First-principles data

According to r2SCAN, C1 Mo1 Ti1 (Pmn2₁) has a N(E) within ~0.2 eV of E_F of 0.307 states/eV per atom, an isotropically averaged Drude plasma energy of 1.596 eV and a ρ × λ (directional average) of 60.20 10⁻¹⁶ Ω m².
At the OFR2 level, Au (Fm3̄m) (+3% [001] uniaxial strain) shows a N(E) within ~0.2 eV of E_F of 0.282 states/eV per atom, a mean Fermi speed of 13.60 10⁵ m/s, an isotropically averaged Drude plasma energy of 8.968 eV, an ab-plane unscreened plasma frequency of 8.969 eV, a bare c-axis plasma frequency ω_p,c of 8.964 eV and a ρ × λ (directional average) of 8.423 10⁻¹⁶ Ω m². Measurements on unstrained Au (Fm-3m) find a plasma energy of 8.89 eV (Drude fit to optical data), a plasma energy of 9 eV (approximate, Drude plasma energy) and a plasma energy of 8.9 eV (Drude fit with constant interband permittivity).
At the PBEsol level, Ti2WCu (P4/mmm) (on the lattice of Ti2WAl) shows a N(E) within ~0.2 eV of E_F of 0.994 states/eV per atom, a mean Fermi speed of 3.207 10⁵ m/s, an isotropically averaged Drude plasma energy of 4.503 eV, an ab-plane unscreened plasma frequency of 4.577 eV, a bare c-axis plasma frequency ω_p,c of 4.351 eV and a ρ × λ (directional average) of 9.002 10⁻¹⁶ Ω m².
At the r2SCAN level, Mg2AgZn3 (R-3m) shows a N(E) within ~0.2 eV of E_F of 0.252 states/eV per atom.
According to HSE06, WPdNi (Cmcm) has a N(E) within ~0.2 eV of E_F of 0.477 states/eV per atom.
At the vdW-DF2 level, Ru1 V5 (Cmmm) shows a N(E) within ~0.2 eV of E_F of 0.988 states/eV per atom.
At the HSE06 level, C54 TiGe₂ (Fddd) shows a N(E) within ~0.2 eV of E_F of 0.262 states/eV per atom.
At the WC level, rock-salt ZrC (Fm-3m) (-1.5% biaxial strain in the (110) plane) shows a N(E) within ~0.2 eV of E_F of 0.153 states/eV per atom and a mean Fermi speed of 5.407 10⁵ m/s.
According to r2SCAN, Ba2 Mo1 N1 Zn1 (P4/mmm) has a N(E) within ~0.2 eV of E_F of 0.534 states/eV per atom, a spin polarisation in the vicinity of the Fermi level of 1.22 % and a highest spin moment of any atom of 2.003 μB.
According to HSE06, Ag1 Cu1 (P4/nmm) has a N(E) within ~0.2 eV of E_F of 0.229 states/eV per atom and a mean Fermi speed of 11.89 10⁵ m/s.
At the r²SCAN-L level, Au1 Ru2 Y3 (P4/mmm) (-1.5% [100] uniaxial strain) shows a N(E) within ~0.2 eV of E_F of 0.491 states/eV per atom, an energy relative to the unstrained structure of 1.994 meV atom⁻¹ and a uniaxial stress σ (positive in tension) of -2.069 GPa.
At the r2SCAN level, V4 W1 Zr1 (F4̄3m) (pressure: 3 GPa) shows a N(E) within ~0.2 eV of E_F of 1.421 states/eV per atom.
At the PBEsol level, Pb2 Rh1 (Fm3̄m) shows a N(E) within ~0.2 eV of E_F of 0.502 states/eV per atom and a mean Fermi speed of 7.444 10⁵ m/s.
At the HSE06 level, Ge1 Nb1 Pt1 (P6₃mc) shows a N(E) within ~0.2 eV of E_F of 0.540 states/eV per atom, a Voigt–Reuss–Hill shear modulus of 57.52 GPa, a modulus of elasticity (Hill average) of 156.8 GPa, a C11 of 313.8 GPa, a C12 of 207.8 GPa and a C13 of 130.3 GPa.
At the HSE06 level, Hf2 N3 Zr2 (I4/mmm) shows a N(E) within ~0.2 eV of E_F of 0.356 states/eV per atom.
According to r²SCAN+rVV10, MnP-type NiSi (Pnma) (-3% uniaxial strain along [001]) has a N(E) within ~0.2 eV of E_F of 0.222 states/eV per atom, an energy relative to the unstrained structure of 5.238 meV atom⁻¹ and a uniaxial stress σ (positive in tension) of -4.840 GPa.
According to HISS, Al4 Cu3 Ru1 (P4/mmm) has a N(E) within ~0.2 eV of E_F of 0.152 states/eV per atom.
At the LDA (VWN) level, Mn3 Nb2 V1 (P4/mmm) shows a N(E) within ~0.2 eV of E_F of 0.402 states/eV per atom.
According to HSE06, Pd1 Si4 Ti1 Zr2 (Pm) has a N(E) within ~0.2 eV of E_F of 0.342 states/eV per atom.
According to LDA, 1T-NbTe₂ (P3̄m1) has a N(E) within ~0.2 eV of E_F of 0.686 states/eV per atom and a mean Fermi speed of 4.266 10⁵ m/s.
At the PBEsol level, Cd1 Sb2 (I4₁22) ((110) in-plane biaxial strain of +1.5%) shows a N(E) within ~0.2 eV of E_F of 0.147 states/eV per atom, an energy relative to the unstrained structure of 3.318 meV atom⁻¹ and an average in-plane normal stress (+ tensile, − compressive) of 1.100 GPa.
According to OFR2, C2 Nb1 Ta2 (R3̄m) (in the NbV₂C₂ lattice) has a N(E) within ~0.2 eV of E_F of 0.285 states/eV per atom.
According to optB86b-vdW, Bi1 Hg1 O1 Te1 (Cmme) (pressure: 1.5 GPa) has a N(E) within ~0.2 eV of E_F of 0.626 states/eV per atom.
At the GW (G0W0 from PBEsol) level, B2 VRu (Pm-3m) (+4.5% uniaxial strain along [111]) shows a N(E) within ~0.2 eV of E_F of 1.769 states/eV per atom and a mean Fermi speed of 2.555 10⁵ m/s.
At the rev-vdW-DF2 level, Au1 Ba1 Cd2 Zn1 (I4mm) (in the BaMg₂AuZn lattice) shows a N(E) within ~0.2 eV of E_F of 0.601 states/eV per atom.
At the SCAN level, Ru5Al3 (P-6m2) shows a N(E) within ~0.2 eV of E_F of 0.645 states/eV per atom.
According to r2SCAN, O1 Sn1 Ti2 (Cmmm) has a N(E) within ~0.2 eV of E_F of 0.343 states/eV per atom and a mean Fermi speed of 4.020 10⁵ m/s.
At the MS0 level, P2 Sc1 (P6/mmm) shows a N(E) within ~0.2 eV of E_F of 0.418 states/eV per atom and a mean Fermi speed of 8.881 10⁵ m/s.
According to WC, Au2 Cu3 (I4/mmm) (pressure: 6 GPa) has a N(E) within ~0.2 eV of E_F of 0.288 states/eV per atom.
At the rVV10 level, Hf1 Se3 (P2₁/m) ((001) in-plane biaxial strain of -1.5%) shows a N(E) within ~0.2 eV of E_F of 0.145 states/eV per atom, an energy relative to the unstrained structure of 4.449 meV atom⁻¹ and an average in-plane normal stress (+ tensile, − compressive) of -1.859 GPa.
According to LDA (VWN), Ag1 Mo6 Pt1 (Pm3̄) has a N(E) within ~0.2 eV of E_F of 0.877 states/eV per atom.
At the AM05 level, SrCaPdGa (Amm2) shows a N(E) within ~0.2 eV of E_F of 0.617 states/eV per atom and a mean Fermi speed of 4.442 10⁵ m/s.